Cu2 Ga1 O4 Sc1 (space group P3̄m1, No. 164)
functional: HSE06
calculated bandgap: 2.35 eV

C1 Ge1 Sn1 V1 (space group Pmm2, No. 25)
functional: optB86b-vdW
electronic DOS in a window of about ±0.2 eV centered on the Fermi energy: 0.643 states/eV per atom
mean carrier speed at the Fermi energy: 3.652 10⁵ m/s

N3 Nb1 Ta2 (space group P6̄, No. 174), +2% (101̄0) biaxial strain, out-of-plane dimension fixed
functional: PBE
strain energy: 19.67 meV per atom
mean in-plane stress σ∥ (positive = tensile): 13.04 GPa

Al1 B1 N2 (space group R3m, No. 160), biaxially strained by +2% in the (0001) plane
functional: PBE
strain energy: 11.07 meV per atom
mean in-plane stress σ∥ (positive = tensile): 10.24 GPa

ordered GeTe₀.₇₅Se₀.₂₅ (space group Pm3̄m, No. 221)
functional: PBEsol
formation enthalpy: -0.10 eV per atom

Co12 Hf2 P7 (space group P6̄, No. 174)
functional: PBEsol
formation enthalpy: -0.89 eV per atom

Cd2 Hf1 N4 Si1 (space group Pc, No. 7)
functional: SevenNet-0 (machine-learned potential)
VRH shear modulus G: 49.08 GPa
E_Hill: 130.9 GPa
νH: 0.333
longitudinal wave speed cL in a polycrystal: 5.227 km s⁻¹
isotropic aggregate VS: 2.613 km s⁻¹
Debye temperature derived from elastic moduli: 361.5 K

Ge2 Ni1 Pd1 (space group Pmc2₁, No. 26), -1.5% strain applied along the [010] axis
functional: SevenNet-l3i5 (machine-learned potential)
V/N: 15.0 Å³/atom

CdSnGe2O4 (space group Cm)
functional: LDA
effective mass of electrons: 0.39 m_e

ordered Hf₀.₂Zr₀.₄Ti₀.₄N (space group R3m, No. 160), biaxially strained by +0.8% in the (0001) plane
functional: PBEsol
a: 3.148 Å
unit cell dimension c: 37.89 Å
density: 8.066 g/cm^3
mean NN distance: 2.200 Å
shortest Ti–neighbor distance in the first coordination shell: 2.141 Å
maximum first-shell bond length around titanium: 2.192 Å

ordered In₀.₅Ga₀.₅As₀.₅Sb₀.₅ (space group P3m1, No. 156), biaxially strained by -3.6% in the (0001) plane
functional: LDA
electronic DOS in a window of about ±0.2 eV centered on the Fermi energy: 0.185 states/eV per atom
mean carrier speed at the Fermi energy: 3.713 10⁵ m/s

ordered Zr₀.₅Ti₀.₅Si (space group Pmc2₁, No. 26), biaxially strained by +1.2% in the (001) plane
functional: PBEsol
V/N: 16.2 Å³/atom